Calculated properties

FeGaMn [I4mm] was studied in PET-OMat-S (machine-learned potential), where its elastic stiffness coefficient c44 equals 78.53 GPa and its isotropic Poisson ratio (VRH) equals 0.307. cooperite (platinum(II) sulfide) was studied in PET-OMAD-S (machine-learned potential), where its elastic stiffness coefficient c44 equals 26.37 GPa, its isotropic Poisson ratio (VRH) equals 0.399, its longitudinal wave speed c_L in a polycrystal equals 4.110 km/s, its speed of sound (shear waves, polycrystal) equals 1.683 km/s and its θ_D from the mean sound velocity equals 215.3 K. B2Al5As4Sb3 [R3m] was studied in N12, where its elastic stiffness coefficient c44 equals 38.55 GPa, its isotropic Poisson ratio (VRH) equals 0.266, its Vickers hardness (empirical model) equals 6.015 GPa, its longitudinal wave speed c_L in a polycrystal equals 5.316 km/s, its speed of sound (shear waves, polycrystal) equals 3.003 km/s and its θ_D from the mean sound velocity equals 354.6 K. ordered Cd0.4Zn0.6S0.2Te0.8 [R3m] was studied in PET-OMAD-S+D3(BJ) (machine-learned potential), where its elastic stiffness coefficient c44 equals 3.48 GPa and its isotropic Poisson ratio (VRH) equals 0.408.